DFT results

r²SCAN predicts that Pt5Cu2Al (Pbam, #55) has a states at Fermi level with spin-orbit coupling of 0.56 per eV per atom and a cohesive energy with spin-orbit coupling of 5.05 eV/atom.
r2SCAN+rVV10 predicts that Ba2ZnBiP (P2_1/m, #11) has a quadrupole coupling size (Bi) of 252 MHz, a highest NQR line (Bi) of 38.6 MHz, a field gradient Vzz (P) of 3.44 ×10²¹ V/m² and a field gradient's asymmetry (P) of 0.98.
r²SCAN predicts that ThVB4 (Cmmm) has an elastic constant (C44) of 212 GPa, an elastic constant (C55) of 219 GPa and an elastic constant (C66) of 224 GPa.
r2SCAN+rVV10 predicts that ThTe2Cl2 (C2/m) has a colour CIELAB (L*) of 66, a colour CIELAB (a*) of 0.00, a colour CIELAB (b*) of 9 and a colour CIELAB (C*) of 9.
r²SCAN predicts that Au6Ga2Al (C2/m, #12) has a quadrupole coupling size (Al) of 4.01 MHz and a highest NQR line (Al) of 1.13 MHz.
r²SCAN gives CaV2Ga4 (I4/mmm, #139) a shear modulus of 69.5 GPa, a Young's modulus of 166 GPa, a Poisson ratio of 0.20, a density of 5.94 g/cm³, a hydrostatic bulk modulus of 90.5 GPa and a universal anisotropy index of 0.14.
r2SCAN+U shifted to the HSE06 gap predicts that MnSc2O4 (Fd-3m, #227) has an onset of direct absorption at 10 per μm of 5.86 eV, a direct absorption at 589 nm of 0.00 per μm and an efficiency of an ideal solar cell 0.5 μm thick by direct absorption of 0.0 %.
r²SCAN predicts that SrCu2F8 (I422, #97) has a field gradient Vzz (Sr) of -1.54 ×10²¹ V/m², a field gradient's asymmetry (Sr) of 0.00, a quadrupole coupling size (Sr) of 11.4 MHz, a highest NQR line (Sr) of 1.89 MHz, a field gradient Vzz (Cu) of -23.7 ×10²¹ V/m² and a field gradient's asymmetry (Cu) of 0.02.
r²SCAN predicts that AcGa(PO4)2 (P-3) has an electrons per atom (filled shells, Ac 5f) of 0.4, a band centre from the valence band top (filled shells, Ac 5f) of -2.33 eV, an electrons per atom (filled shells, P 3p) of 1.0, a band centre from the valence band top (filled shells, P 3p) of -4.82 eV, an electrons per atom (filled shells, O 2p) of 4.9 and a band centre from the valence band top (filled shells, O 2p) of -2.50 eV.
r²SCAN predicts that Ti4In3Ga (P4/mmm, #123) has a bulk modulus of 103 GPa.
r²SCAN predicts that ZrIr2Si2 (P4/nmm) has an interband ε2 (0.5 eV) of 50, an interband ε2 (0.75 eV) of 27, an interband ε2 (1 eV) of 17, an interband ε2 (1.25 eV) of 19, an interband ε2 (1.5 eV) of 19 and an interband ε2 (2 eV) of 14.
r²SCAN gives Ti6Si2P (P-62m, #189) (remark: metallic, and in good metals electrons carry most of the heat) an electronic thermal conductivity by Wiedemann Franz at 300 K of 25 W/(m K), a bulk over shear modulus of 1.64, a longitudinal sound speed of 7.88 km/s, a transverse sound speed of 4.57 km/s, a mean sound speed of 5.07 km/s, a Debye temperature of 608 K and a minimum lattice thermal conductivity of 1.5 W/(m K).
r²SCAN gives SrRu2BP (I4mm, #107) a mean Bader charge (Sr) of 1.43 e, a mean Bader charge (Ru) of -0.28 e, a mean Bader charge (B) of -0.33 e and a mean Bader charge (P) of -0.54 e.
r2SCAN+rVV10 gives SbAsTe3 (C2/m, #12) an energy above hull of 16 meV/atom, a cohesive energy of 2.73 eV/atom, a density of 6.12 g/cm³ and a formation energy with spin-orbit coupling of -0.044 eV/atom.
r²SCAN gives Ca2ScPt4Si3 (P-4m2, #115) a permittivity at 633 nm (ε1) of -2.6 and a permittivity at 633 nm (ε2) of 9.6.
r²SCAN predicts that Pd2Au2Zn5 (P-1) (remark: metallic, and in good metals electrons carry most of the heat) has a bulk over shear modulus of 3.96, a longitudinal sound speed of 3.89 km/s, a transverse sound speed of 1.69 km/s, a mean sound speed of 1.91 km/s, a Debye temperature of 231 K and a minimum lattice thermal conductivity of 0.67 W/(m K).